First-principles data

| Formula | Space group | System | Method | Result |
|---|---|---|---|---|
| Pd-Pt compound Pd5Pt | C2/m | - | r2SCAN | field gradient Vzz (Pt) 1.00 ×10²¹ V/m²; field gradient's asymmetry (Pt) 0.17 |
| TiNbAuAl | Pmmm | 197Au Mössbauer spectrum | r2SCAN | quadrupole splitting (Au) -2.61 mm/s; field gradient Vzz (Au) -22.0 ×10²¹ V/m²; field gradient's asymmetry (Au) 0.86 |